First-principles data

When 4H-silicon carbide (P63mc) (4H polytype, directionally averaged) is calculated with HSE06 (partly with r2SCAN force constants) + Boltzmann transport (3- and 4-phonon and isotope scattering) (remark: not checked against measurements), the LTC at 300 K with a 20 nm boundary MFP is 33.0 W/(m·K), the LTC at 300 K with a 100 nm boundary MFP is 98.1 W/(m·K) and the LTC at 300 K with a 1000 nm boundary MFP is 252 W/(m·K).